Calculated properties

- hexagonal close-packed Lu, ε_[0001] = -0.75%, uniaxial: PET-OMAD-S (machine-learned potential) lowest optical phonon at the zone centre (negative if imaginary) 66.28 cm⁻¹
- Sc$_{2}$Cs$_{2}$SO$_{3}$ in R$\bar{3}$m: PW91 formation energy -2.5 eV per atom